First-principles data

crystal	system	method	remark	result
pristine W(110)	tricarbonyl(trimethylenemethane)ruthenium adsorbed on a full inhibitor layer of aniline (bound by aniline → C6H6N* + ½ H2; 2.0 per nm²), less one molecule per cell,, 1.48 nm² supercell	transition-state theory on r2SCAN+rVV10	not checked against measurements; the adsorbed molecule has taken so much charge that it has all but reacted; with estimated vibrations	Arrhenius E_a for molecular desorption at 250 °C 6.38 eV; log10 of the prefactor of molecular desorption in s⁻¹ at 250 °C 20.3; log10 of the molecular desorption rate constant in s⁻¹ at 150 °C -55.7; log10 of the molecular desorption rate constant in s⁻¹ at 250 °C -41.1; log10 of the molecular desorption rate constant in s⁻¹ at 350 °C -31.3
amorphous Al₂O₃ bearing 7.2 fluorine atoms per square nanometer	tricarbonyl(trimethylenemethane)ruthenium adsorbed, 1.11 nm² supercell	transition-state theory on HSE06-D3(BJ)//r2SCAN+rVV10	not checked against measurements; one patch of a glass that a learned potential made; the slab has a lower form	Arrhenius E_a for molecular desorption at 250 °C 1.01 eV; log10 of the molecular desorption rate constant in s⁻¹ at 150 °C 5.8; log10 of the molecular desorption rate constant in s⁻¹ at 250 °C 8.1; log10 of the molecular desorption rate constant in s⁻¹ at 350 °C 9.6; log10 of the molecular desorption rate constant in s⁻¹ at 450 °C 10.7
a-HfO₂ (6.7 OH/nm²)	MoO2Cl2 adsorbed on a full inhibitor layer of acetylacetone (enol) (bound by Hacac + OH* → C5H7O2* + H2O; 3.3 per nm²), 1.19 nm² supercell	transition-state theory on r2SCAN+rVV10	not checked against measurements; one patch of a glass that a learned potential made; with estimated vibrations	Arrhenius E_a for molecular desorption at 400 °C 0.52 eV; log10 of the prefactor of molecular desorption in s⁻¹ at 400 °C 16.4; log10 of the molecular desorption rate constant in s⁻¹ at 250 °C 11.4; log10 of the molecular desorption rate constant in s⁻¹ at 400 °C 12.5; log10 of the molecular desorption rate constant in s⁻¹ at 550 °C 13.2
methylated amorphous SiO2 (a model of SiOCH), with 2.8 Si-CH3 and 1.4 OH per nm²	MoOF4 adsorbed, 1.45 nm² cell	transition-state theory on rev-vdW-DF2//r2SCAN+rVV10	not checked against measurements; one patch of a glass that a learned potential made; the slab may have a lower form	Arrhenius E_a for molecular desorption at 250 °C 0.59 eV; log10 of the molecular desorption rate constant in s⁻¹ at 150 °C 10.0; log10 of the molecular desorption rate constant in s⁻¹ at 250 °C 11.3; log10 of the molecular desorption rate constant in s⁻¹ at 350 °C 12.2; log10 of the molecular desorption rate constant in s⁻¹ at 450 °C 12.9
β-Si3N4(0001) with 6.0 OH and 6.0 NH per nm²	tricarbonyl(trimethylenemethane)ruthenium adsorbed on a full inhibitor layer of bis(dimethylamino)dimethylsilane (bound by SiMe2(NMe2)2 + H* → SiC4H12N* + C2H7N; 2.0 per nm²), less one molecule per cell,, 1.50 nm² cell	transition-state theory on HSE06-D3(BJ)//r2SCAN+rVV10	not checked against measurements; the slab has a lower form; with estimated vibrations	Arrhenius E_a for molecular desorption at 250 °C 0.69 eV; log10 of the molecular desorption rate constant in s⁻¹ at 150 °C 9.3; log10 of the molecular desorption rate constant in s⁻¹ at 250 °C 10.9; log10 of the molecular desorption rate constant in s⁻¹ at 350 °C 12.0
monoclinic ZrO₂(1̄11), hydroxylated (4.5 bridging OH per nm²)	(ethylcyclopentadienyl)(pyrrolyl)ruthenium adsorbed, 1.33 nm² supercell	transition-state theory on r2SCAN+rVV10	not checked against measurements	Arrhenius E_a for molecular desorption at 250 °C 1.55 eV; log10 of the prefactor of molecular desorption in s⁻¹ at 250 °C 18.7; log10 of the molecular desorption rate constant in s⁻¹ at 150 °C 0.2; log10 of the molecular desorption rate constant in s⁻¹ at 250 °C 3.8; log10 of the molecular desorption rate constant in s⁻¹ at 350 °C 6.2; log10 of the molecular desorption rate constant in s⁻¹ at 450 °C 7.9
bare Ru(0001)	(2,4-dimethylpentadienyl)(ethylcyclopentadienyl)ruthenium adsorbed on a full inhibitor layer of aniline (bound by aniline → C6H6N* + ½ H2; 1.9 per nm²), 1.57 nm² cell	transition-state theory on r2SCAN+rVV10	not checked against measurements; with estimated vibrations	Arrhenius E_a for molecular desorption at 250 °C 0.98 eV; log10 of the prefactor of molecular desorption in s⁻¹ at 250 °C 18.9; log10 of the molecular desorption rate constant in s⁻¹ at 150 °C 7.2; log10 of the molecular desorption rate constant in s⁻¹ at 250 °C 9.5; log10 of the molecular desorption rate constant in s⁻¹ at 350 °C 11.0
bare TiN(100) surface	tetrakis(dimethylamido)hafnium adsorbed on a full inhibitor layer of bis(dimethylamino)dimethylsilane (bound by SiMe2(NMe2)2 → SiC4H12N* + C2H6N*; 1.1 per nm²), less one molecule per cell,, 1.78 nm² supercell	transition-state theory on optB88-vdW//r2SCAN+rVV10	not checked against measurements; with estimated vibrations	Arrhenius E_a for molecular desorption at 250 °C 2.93 eV; log10 of the molecular desorption rate constant in s⁻¹ at 150 °C -10.5; log10 of the molecular desorption rate constant in s⁻¹ at 250 °C -3.8; log10 of the molecular desorption rate constant in s⁻¹ at 350 °C 0.7